Computed values

AlGaN2(0001) covered by ZrNi3 by r2SCAN -> interface energy 1.38 J/m²
HfS2(0001) covered by Ca2Sn(001) by r²SCAN+rVV10 with HSE06 band edges -> valence offset (film less substrate) 1.73 eV, conduction offset (film less substrate) 0.26 eV
InAlP2(001) covered by Ti2N by r²SCAN with HSE06 band edges (remark: this method failed its lab check) -> electron barrier 1.01 eV, hole barrier 1.22 eV
HfS2(0001) with a PdTe2(0001) overlayer by r²SCAN+rVV10 -> shortest distance across 3.41 Å, interface dipole -0.40 eV
Na interstitial at the rough Si(001)/SiO2 interface, 1.69×10¹⁴ cm⁻² by r2SCAN (remark: an idealized interface; this method failed its lab check) -> segregation energy (from the interior of Si) -2.42 eV
WS2(0001) with a Na(110) overlayer by r²SCAN+rVV10 -> shortest distance across 2.77 Å, interface dipole -1.41 eV
Ag2O(110) covered by Ag2GeO3(001) by r²SCAN+rVV10 with HSE06 band edges -> valence offset (film less substrate) -0.42 eV, conduction offset (film less substrate) -0.22 eV
Pt(Sc) alloy at 500 K by r2SCAN -> free energy of segregation to grain boundaries -0.119 eV, segregation energy at the deepest site -0.315 eV, volume added per dissolved atom 2.056 Å³
Sc3Si5 on GaP(110) by r2SCAN -> interface energy 0.23 J/m²
W3Cd on amorphous SiO2 by r²SCAN with HSE06 band edges (remark: a learned potential made the glass; doubtful) -> hole barrier 5.334 eV
HfGeO4(001)/Ag(001) interface by r²SCAN+rVV10 -> spacing 2.31 Å
MoN(10−10)/TiN(001) interface by r²SCAN+rVV10 -> work of separation 2.63 J/m², work of adhesion (at most twice the metal's surface energy) 2.63 J/m², spacing 2.07 Å